1. the reaction MoO2Br2* → MoO2Br* + Br* on Si-terminated tetragonal MoSi2(112): harmonic transition-state theory on RPBE//rev-vdW-DF2 base-10 logarithm of the forward reaction rate constant in s⁻¹ at 200 °C 11.5, base-10 logarithm of the forward reaction rate constant in s⁻¹ at 300 °C 11.7, base-10 logarithm of the forward reaction rate constant in s⁻¹ at 400 °C 11.8, log10 of the reaction probability per gas-surface collision at 300 °C 0.0
2. wurtzite ZnO with Mg on 66.7% of the cation sites, stress-free, one quasi-random Mg32Zn16O48 cell, uniform polarization reversal through the layered hexagonal structure: PBEsol (remark: the same calculation in r2SCAN+rVV10 missed its lab check; real films switch at far lower fields) intrinsic E_c from the steepest slope of the path (forward) 8.6 MV/cm, homogeneous-switching coercive field from the path's steepest slope, backward 8.9 MV/cm
3. clean Si(001)-2×1, with one Ga atom just under the site, reaction SiH4(g) → SiH3* + H* (dissociative adsorption) at the two atoms of one dimer (bare Si and bare Si), 2.36 nm² cell: transition-state theory on r²SCAN+rVV10 (remark: this method missed its lab check on barriers) log10 k (s⁻¹) for barrier crossing from the adsorbed state, 800 °C 10.6, log10 k (s⁻¹) for barrier crossing from the adsorbed state, 1000 °C 10.8
4. CHNCH adsorbed on Si-terminated CoSi2(111): optB88-vdW//rev-vdW-DF2 (remark: the same calculation in rev-vdW-DF2 missed its lab check) ΔE_f (vs. CH₄(g), NH₃(g), H₂(g)) 3.34 eV
5. TiH(NH₂)F on N/Ti-terminated TiN(100): rev-vdW-DF2 net atoms-in-molecules (AIM) charge of the adsorbate -0.25 e, work-function difference between the surface with and without the adsorbate, one adsorbate per 1.07 nm² -0.02 eV, highest unscaled harmonic adsorbate frequency ω_max 3437 cm⁻¹
6. surface formed when 8.5 Cl atoms per nm² are added to clean Si(100) with p(2×2) dimer buckling, recoil ejection of SiCl3 from the surface, SiCl₃ group with 1 Si–Si back-bond and its Si at 1.35 Å below the outermost atom, launched as a whole with 3.378 eV along the outward normal, 1.18 nm² surface cell, T = 0 K, single trajectory: r²SCAN molecular dynamics (remark: may be off, as the trajectory didn't conserve energy well) potential energy change ΔV at 23.68 fs along the trajectory 0.43 eV, potential energy change ΔV at 51.5 fs along the trajectory 1.16 eV, potential energy change ΔV at 87.27 fs along the trajectory 2.08 eV, potential energy change ΔV at 158.82 fs along the trajectory 2.81 eV, potential energy change ΔV at 425.12 fs along the trajectory 2.98 eV
7. an isolated pair of neutral Ti and Tl atoms, lowest electronic state found, spin-unrestricted: scalar-relativistic r²SCAN spin-squared expectation value ⟨S²⟩ at 1.3 Å 8.76, spin-squared expectation value ⟨S²⟩ at 1.4 Å 8.76, spin-squared expectation value ⟨S²⟩ at 1.5 Å 8.76, spin-squared expectation value ⟨S²⟩ at 1.6 Å 8.76, spin-squared expectation value ⟨S²⟩ at 1.8 Å 3.98, spin-squared expectation value ⟨S²⟩ at 2 Å 8.76
8. Si₂H₆* → 2 SiH₃* on Br-precovered Mo(110) (3.6 Br/nm²), lateral cell area: 1.12 nm²: rev-vdW-DF2 (remark: this method missed its lab check on clean surfaces' barriers; it may split as it lands; only an estimate, as no saddle converged; further bonds break past the saddle; the top lies below the separated reactants or products) barrier height from the adsorbed reactant to the transition state -0.07 eV